| Compound | Symmetry | Case | Functional | Remark | Result |
|---|---|---|---|---|---|
| LiBC | I4_1md, tetragonal | - | DFT (r2SCAN) | - | enthalpy of formation -0.05 eV/atom |
| MnPd2Pt2 | C2/m, monoclinic | double counting: fixed, bands: r2scan, kelvin: 600 | r2SCAN+DMFT at 600 K with a fixed double counting | - | minimum of the magnetic-ion character at the VBM and at the CBM (DMFT, 0 if gapless or if the gap is set by a wide band) 0.00 %; mean long-time local moment on manganese in dynamical mean-field theory 4.01 μB |
| BiSi2O4 | C2, monoclinic | - | r2SCAN+rVV10 | - | enthalpy of formation -2.55 eV/atom |
| InZrRuO6 | P312 | - | r2SCAN+U | - | average volume per atom 12.0 Å³/atom |
| GaNbMoO7 | R3 | - | r2SCAN+rVV10 | - | calculated density 3.40 g/cm^3; signed distance to the hull of all other phases (positive above) 85 meV per atom; cohesive energy per atom 5.90 eV/atom |
| SbBrCl3 | P1, triclinic | - | optB86b-vdW | - | enthalpy of formation -0.79 eV/atom |
| BiPo2O5F(11-20) surface | P3m1, trigonal | - | DFT (r2SCAN) | - | surface energy per unit area 0.27 J m-2 |
| MnCrOF2 | P2/m, monoclinic | - | r2SCAN+U | - | calculated density 4.42 g/cm^3; signed distance to the hull of all other phases (positive above) 102 meV per atom |
| TbH3 | Fm-3m | - | DFT (r2SCAN) | - | average volume per atom 8.7 Å³/atom |
| YMnTe3 | P-1 | - | r2SCAN+rVV10 | - | highest magnetic moment on any atom 4.35 μB; μ_0M 0.00 T; energy by which FM order is favored over the best competing order -29 meV per magnetic atom |
| CdAl3Sb5 | P2/c, monoclinic | - | r2SCAN+rVV10 | - | magnetization M 0.00 μB per atom |
| Co3Si | Cmcm, orthorhombic | element: Si, hole: whole | r2SCAN, with a whole hole | may be 1 to 2 eV off in a magnet with no gap | first inflection point of the Si K-edge with a full core hole 1839.7 eV; full-core-hole first-peak position in Si 1s XAS 1844.7 eV; Si K-edge XANES main peak position with a full core hole 1844.7 eV |